First-principles data

| compound | system | functional | remark | result |
|---|---|---|---|---|
| C3≡Si• dangling bond near the SiO₂/4H-SiC(11̄00) interface | 0.3 Å into the 4H-SiC from interface 2, total charge 0, reaction: Si• + H2 → Si-H + H | r2SCAN | one path at one site in one model; a doubtful saddle; no saddle lies above both ends; the same calculation in HSE06 missed its lab check | energy barrier from the initial state to the transition state 0.75 eV |
| a Si dangling bond (backed by two Si and one O) near the interface of SiO2 on Si(001) | 1.2 Å into the Si from interface 1, total charge 0, reaction: Si• + H2 → Si-H + H | r2SCAN | one path at one site in one model; the released atom ends up bonded, not free; the same calculation in HSE06 missed its lab check | energy barrier from the initial state to the transition state 0.85 eV; Ea,rev 1.27 eV; energy difference between final and initial states, E_f − Ei -0.41 eV |